{"formula": "Ru(0001)-(2×2) with 0.25 ML of O in hcp sites", "case": "O atom (bonded to S, and to Ru of the surface) of intact adsorbed SO2, surface coverage 0.99 nm⁻²", "xc": "r²SCAN on r²SCAN+rVV10 geometries", "Q_Bader of O (ground state) [e]": -1.15, "Bader charge of O with the core hole (hole charge included) [e]": -0.75, "Bader electron gain ΔN of the adsorbate in response to core ionization (overestimates the transferred charge)": 0.75}
{"formula": "wurtzite AlN", "sg": "P63mc", "case": "interstitial Ni, neutral", "xc": "PBEsol (partly with r²SCAN force constants) + T-matrix", "remark": "not checked against measurements", "minimum resonant phonon-scattering frequency, sharp or broad, from the phase shifts δ(ω) [THz]": 4.6}
{"formula": "non-crystalline InGaZnO4 formed by cooling at 3 kelvin per picosecond", "case": "Zn atom (bonded to 4 O; 3.04 Å from the defect) at interstitial H (charge +1; as a hydroxyl; nearest metals Ga at 2.4 Å, Zn at 2.5 Å, In at 2.9 Å, Zn at 3.0 Å and Ga at 3.3 Å)", "xc": "r²SCAN", "remark": "not checked against measurements; a learned potential made the glass; without the cell's charged background, about 0.2 eV higher per unit of positive charge; with the core hole its sign may differ", "initial-state chemical shift of the Zn 1s binding energy from its mean in the defect-free film [eV]": -0.35, "Zn 1s binding energy shift without final-state effects, relative to the same atom in the absence of the defect [eV]": -0.10}
{"formula": "rutile GeO2", "case": "substitutional yttrium impurity at the germanium site, net spin moment: 2 μB for charge +1, 1 μB for charge 0", "xc": "HSE06", "remark": "such values missed their lab check", "accepting-mode phonon energy ħΩ for charge state +1, along the +1/0 configuration coordinate [meV]": 33, "lattice relaxation energy in charge state 0, starting from the relaxed structure of charge state +1 [eV]": 1.26, "S (q = 0, from the q = +1 geometry)": 27, "accepting-mode phonon energy ħΩ for charge state 0, along the +1/0 configuration coordinate [meV]": 39}
{"formula": "a single Fe adatom at an A step (with a square microfacet) of Ir(111)", "xc": "transition-state theory on PBEsol with r²SCAN+rVV10's prefactor", "remark": "the same calculation in r2SCAN+rVV10 missed its lab check on barriers", "jump rate per path parallel to the step at its foot, 25 °C [s⁻¹]": 0.0076, "jump rate per path parallel to the step at its foot, 100 °C [s⁻¹]": 7.4, "jump rate per path parallel to the step at its foot, 250 °C [s⁻¹]": 19000, "jump rate per path parallel to the step at its foot, 400 °C [s⁻¹]": 1.5e+06}
{"formula": "hydroxylated rutile SnO2(110), with 4.7 terminal OH and 4.7 bridging OH per nm²", "case": "ordered monolayer of the silanetriol C12H28O3Si (O-H* + R-Si(OH)3 → O-Si(OH)2R* + H2O, R = dodecyl)", "xc": "optB88-vdW on rev-vdW-DF2 geometries", "remark": "this kind of calculation missed its lab check; sensitive to the slab's thickness; the silanes aren't cross-linked; at one density or more, includes a rearrangement of the surface", "surface density that minimises the energy per molecule, of the two values 3.11 and 4.66 [molecules/nm²]": 3.11}
{"formula": "ZnO in the P63mc structure containing 5.9×10²⁰ tantalum impurities per cubic centimeter on 1.39% of the zinc lattice positions", "case": "ordered array of charge-neutral dopants, undoped r2SCAN cell parameters, dopant point group 3m", "xc": "r²SCAN", "remark": "the same calculation in HSE06 missed its lab check; another form is close in energy, and other methods may prefer it", "[m_opt(SOC) − m_opt(no SOC)]/m_opt(no SOC) for the rigid-band pristine host with the same number of electrons [%]": 0.0}
{"formula": "cubic PtAl2", "sg": "Fm-3m, cubic", "case": "interstitial bromine, most stable configuration, Br on the site of a displaced Pt atom, 8 Al and 1 Pt neighboring Br, host Pt left off lattice positions, Br from HBr with H2 evolution", "xc": "r²SCAN", "remark": "not checked against measurements; the lowest interstitial has a host atom off its site, which may take a high barrier to reach; in the undisturbed crystal it would dissolve less, bind to vacancies much more strongly and perhaps move faster", "solution energy E_sol excluding zero-point energy [eV]": 1.64, "dissolution energy including zero-point vibrational energy [eV]": 1.63}
{"formula": "MFM capacitor at V = 0 (film: Pca21 ZrO2 (001), both electrodes: TiN (111) with Ti termination)", "case": "8 cation planes thick, rock-salt TiN strained to fit the film, abrupt single-domain model, polarization counted from cubic fluorite, with 1/2 O added and 1/2 H added for each outermost cation at its top interface", "xc": "PBEsol on r²SCAN+rVV10 geometries", "remark": "not checked against measurements", "areal energy difference ΔE/A (polarised up minus polarised down) [J m⁻²]": -0.28}
{"formula": "reaction Al(Me-amd)Cl* → Al(Me-amd)* + Cl* on Al-terminated Ni2Al3(10-11)", "case": "Me-amd: N,N'-dimethylacetamidinate", "xc": "harmonic transition-state theory on r²SCAN+rVV10//rev-vdW-DF2", "remark": "the same calculation in rev-vdW-DF2 missed its lab check on barriers", "log₁₀ of the forward rate constant k_f (s⁻¹) at 200 °C": 2.9, "log₁₀ of the forward rate constant k_f (s⁻¹) at 300 °C": 4.6, "log₁₀ of the forward rate constant k_f (s⁻¹) at 400 °C": 5.8, "log10(k_rev/s⁻¹) at 300 °C, per site at unit coverages": 6.6}
{"formula": "TiC (100) surface, no adsorbates", "case": "etch step CCl4(g) → CCl3 (on 2 Ti) + Cl (on 1 Ti), where the CCl3 is held only through its Cl, with no bond from its C to the surface (CCl4 breaking its C-Cl bond), 1.21 nm² surface cell", "xc": "rev-vdW-DF2//r²SCAN+rVV10", "remark": "not checked against measurements", "activation barrier relative to the adsorbed state [eV]": 0.37, "E_TS − E_separated reactants [eV]": -0.26, "reverse activation energy [eV]": 0.04, "max_(i<j) (E_j − E_i) along the reaction path [eV]": 0.37}
{"formula": "the reaction CH3C(O)CHCHCHCH* → CH2C(O)CHCHCHCH* + H* on Pt(111)", "xc": "RPBE//rev-vdW-DF2", "activation barrier relative to the adsorbed reactant [eV]": 1.08}
{"formula": "transition state 2 in the aqueous-phase scission of the Si-Ge bond of SiH2(OH)-GeH3, a cluster model of SiGe, by the OH⁻ anion accompanied by N(CH3)4⁺", "case": "3 further explicit waters, etchant at 1 mol/L, its parts already together, associative path; at this point: Si-Ge breaks", "xc": "ωB97M-V/SMD//B3LYP-D4", "Si-Ge Wiberg bond order (bond to the leaving group)": 0.57, "partial charge on the central Si from IAO population analysis [e]": 1.15, "q_IAO(leaving Ge) [e]": -0.13}
{"formula": "SiO2(101) (α-cristobalite) with 4.9 F nm⁻²", "case": "ligand transfer F* + HCOOH → HCOO* + HF, which hands HCOO to a top Si atom (originally bonded to 3 O and 1 F), 1.63 nm² surface cell", "xc": "RPBE//r²SCAN+rVV10", "remark": "r2SCAN+rVV10 missed its lab check on barriers", "activation barrier relative to the adsorbed state [eV]": 0.96, "E_TS − E_separated reactants [eV]": 1.02, "E_a,rev (from the adsorbed products) [eV]": 0.41, "maximum energy climb along the path through desorption, from any state to a later one [eV]": 1.02}
{"formula": "amorphous indium gallium zinc oxide with an atomic ratio of In:Ga:Zn = 2:1:1", "case": "Zn atom (bonded to 4 O; 3.43 Å from the defect) at an O vacancy holding one H (charge -1; as H on metal; the missing O was bonded to 1 In, 1 Ga and 1 Zn; nearest metals Zn at 1.5 Å, Ga at 1.8 Å, In at 2.0 Å, Ga at 2.7 Å and Zn at 3.5 Å)", "xc": "HSE06 on r²SCAN geometries", "remark": "such values missed their lab check; a learned potential made the glass; the structure isn't a minimum in HSE06; it may ionize in a larger cell; metals trap two of the electrons, and in HSE06 such forms are almost never as stable as charge +1", "QCC C_Q for Zn-67 [MHz]": -22.7}
{"formula": "HfO2 (amorphous, 6.7 surface OH per nm²)", "case": "Cl atom (in AlCl2; bonded to Al; accepting 2 H bonds from O) of the adsorbed product of the step O-H* + AlCl3 → O-AlCl2* + HCl, surface coverage 0.84 nm⁻²", "xc": "r²SCAN+rVV10", "remark": "one small patch, and a learned potential made the glass; the product may have lower forms", "bonded Cl–Al distance [Å]": 2.18, "length of the shortest hydrogen bond accepted from O (H to acceptor) [Å]": 2.37, "height along the surface normal, measured from the adsorbate-free slab's topmost heavy atom [Å]": 0.4}
{"formula": "perovskite BaTiO3 with 1 Ta for Ti and 1 N for O in 8 formula units", "case": "lowest arrangement found, stress-free, space group Cm, pseudocubic axes a ≤ b ≤ c, single domain at 0 K and fixed strain", "xc": "LDA", "remark": "the same calculation in r2SCAN+rVV10 missed its lab check; the cell is polar, so this may be a frozen ferroelectric's response", "Tr(ε_static)/3": 76.9, "a-axis static dielectric constant": 84.8, "static ε_r along b": 84.8, "static ε_r along c": 60.9}
{"formula": "the gas-phase ligand exchange Pt(CH2CHCH2)2 + Si2H6 → PtH(CH2CHCH2) + CH2CHCH2SiH2SiH3", "xc": "r²SCAN-D4//ωB97X-D3(BJ)", "remark": "not checked against measurements; a lower saddle may exist", "relative enthalpy ΔH of the singlet TS in step 1 of 2 at 298 K (separated reactants as zero) [kJ/mol]": 19.5}
{"formula": "carbon interstitial near the interface of nitrided SiO2 on polar 4H-SiC surfaces", "case": "1.8 Å into the amorphous SiO2 from interface 1, the Si face, (0001), of 4H-SiC against nitrided SiO2, bonded to 1 C + 1 H at charge +2, bonded to 1 C + 2 Si at charge -2", "xc": "r²SCAN", "remark": "one site in one model; its rebonding leaves an atom further out short of a bond; the defect moves or rebonds away from this site; not converged with the cell's size; the same calculation in HSE06 missed its lab check", "U_eff (q = +1) [eV]": -0.19}
{"formula": "amorphous Ga-Zn oxide (Ga:Zn = 1:1)", "case": "O atom (neighbours Ga at 1.88 Å (which has 5 O), Zn at 1.91 Å (4 O), Zn at 1.98 Å (5 O), Zn at 2.34 Å (5 O)), defect-free, quenched sample 4, 1 eV broadening, energy scale calibrated to ZnO's measured peak", "xc": "r²SCAN with half a core hole", "remark": "such values missed their lab check; a learned potential made the glass", "oxygen K-edge photoabsorption onset (defined by σ reaching 0.25 Mb) [eV]": 532.23, "normalized first moment of the O K-edge XAS spectrum over 528–548 eV [eV]": 539.08, "location of the 1st of 3 maxima in the O K-edge absorption cross-section [eV]": 534.7, "O K-edge absorption peak energy (2nd of 3 peaks) [eV]": 537.8, "position of the 3rd of 3 oxygen K-edge X-ray absorption peaks [eV]": 541.0}
{"formula": "hexagonal VSi2", "sg": "P6_222, hexagonal", "case": "freestanding 0.82-nm-diameter nanowire oriented along the [0001] direction, 27 atoms per unit cell, composition V9Si18, T = 300 K, transport along the wire axis", "xc": "RPBE on rescaled r²SCAN geometries", "remark": "not checked against measurements", "ballistic Landauer conductance [G₀]": 1.23, "ballistic electrical conductance divided by cross-section area [×10¹⁵ S/m²]": 0.174, "ratio of ballistic conductance per cross-sectional area to that of the bulk": 0.420, "electrical conductivity normalized to the bulk value for the same constant relaxation time": 0.155, "percentage of ballistic conductance carried by majority-spin electrons [%]": 78}
{"formula": "amorphous ternary oxide containing gallium and zinc in a mole ratio of 2 to 1", "case": "O atom (bonded to 2 Ga and 1 Zn; 3.72 Å from the defect) at interstitial H (charge -1; as a hydroxyl; nearest metals Ga at 2.4 Å, Zn at 2.6 Å, Zn at 2.7 Å, Zn at 3.1 Å and Ga at 3.2 Å)", "xc": "LAK on r²SCAN geometries", "remark": "such values missed their lab check; a learned potential made the glass; metals trap two of the electrons", "¹⁷O quadrupolar coupling constant C_Q [MHz]": 4.85}
{"formula": "the aqueous cleavage of the Cd-S bond of Cd(OH)(H2O)2-SH (a cluster model of CdS) by acid hydrolysis with H3O⁺", "case": "3 further explicit waters, etchant at 1 mol/L, hydrolysis", "xc": "ωB97M-V/C-PCM//B3LYP-D4", "remark": "this method missed its lab check; the change with temperature is unreliable; the metal has fewer neighbors than in many solids, so may react far more easily than its film; the metal may hold too few waters; ωB97M-V's barriers on metals are below measured ones", "log₁₀(k_TST/s⁻¹) per bond (80 °C, [etchant] = 1 M)": 5.0, "log₁₀(k_TST/s⁻¹) per bond (160 °C, [etchant] = 1 M)": 6.5}
{"formula": "TiRuP", "sg": "P-62m", "xc": "r²SCAN + SOC + Boltzmann transport", "remark": "the same calculation in r2SCAN missed its lab check; the lattice has imaginary phonons at 295 K in one or more functionals; the mean free path is too short for Boltzmann transport to be reliable", "a-axis phonon-limited resistivity at 673 K [micro-ohm cm]": 1050, "phonon-limited electrical resistivity along c at 673 K [micro-ohm cm]": 284, "phonon-limited electrical resistivity at 673 K, averaged over directions [micro-ohm cm]": 553}